Computed values

alpha-quartz SiO2, C dopant on a Si site paired with a C dopant on a Si site (C_Si–C_Si), charge +1, spin 1/2, about C1 symmetry, nucleus: O with 1 Si at 1.66 Å, with the most spin
functional: hybrid DFT (HSE06)
a_iso(¹⁷O): -37.7 MHz
¹⁷O axial hyperfine parameter b with A∥ = a + 2b: -136 MHz
¹⁷O nuclear quadrupole coupling e²Qq/h: -16.0 MHz
η: 0.49
∫(ρ↑ − ρ↓) dV over the atom's Voronoi cell: 0.937 electrons
atomic s spin population ρ_s (PAW sphere): 0.012 electrons